Calculated properties

Crystal & Symmetry & Method & Result \\
\hline
PtRu6 & R-3m, #166 & PET-OMAD-S (machine-learned potential) & second-order elastic constant C44 157.2 GPa; Poisson's ratio (Hill) 0.258; longitudinal sound velocity v_l (polycrystalline) 6.311 km/s; polycrystalline shear wave velocity 3.603 km/s; Debye temperature from elastic constants 499.5 K \\
Ru2Y3Zn & P4/mmm, #123 & PET-OMat-S (machine-learned potential) & second-order elastic constant C44 28.32 GPa; Poisson's ratio (Hill) 0.330; longitudinal sound velocity v_l (polycrystalline) 4.189 km/s; polycrystalline shear wave velocity 2.110 km/s; Debye temperature from elastic constants 255.5 K \\
Co2P2Ti & P-3m1, #164 & PET-OMat-S (machine-learned potential) & second-order elastic constant C44 87.06 GPa; Poisson's ratio (Hill) 0.300; longitudinal sound velocity v_l (polycrystalline) 6.912 km/s; polycrystalline shear wave velocity 3.696 km/s; Debye temperature from elastic constants 521.6 K \\
Co6Ni7Cu & P3m1 & EAM (force field) & second-order elastic constant C44 57.29 GPa; Poisson's ratio (Hill) 0.316 \\
La2Mg5Sc & I4/mmm, #139 & MACE-MPA-0 (machine-learned potential) & second-order elastic constant C44 34.23 GPa; Poisson's ratio (Hill) 0.283; longitudinal sound velocity v_l (polycrystalline) 4.168 km/s; polycrystalline shear wave velocity 2.292 km/s; Debye temperature from elastic constants 253.8 K \\
MgPdRhZn & F-43m, #216 & DFT-PBEsol & second-order elastic constant C44 90.39 GPa; Poisson's ratio (Hill) 0.301; longitudinal sound velocity v_l (polycrystalline) 5.218 km/s; polycrystalline shear wave velocity 2.783 km/s; Debye temperature from elastic constants 383.8 K \\
Li2InGaS4 & I-4 & DFT-r2SCAN & second-order elastic constant C44 31.50 GPa; Poisson's ratio (Hill) 0.300; longitudinal sound velocity v_l (polycrystalline) 4.758 km/s; polycrystalline shear wave velocity 2.543 km/s; Debye temperature from elastic constants 304.0 K \\
CoMn5 & P-62m, #189 & MEAM (force field) & second-order elastic constant C44 31.79 GPa; Poisson's ratio (Hill) 0.378; longitudinal sound velocity v_l (polycrystalline) 5.121 km/s; polycrystalline shear wave velocity 2.268 km/s; Debye temperature from elastic constants 332.2 K \\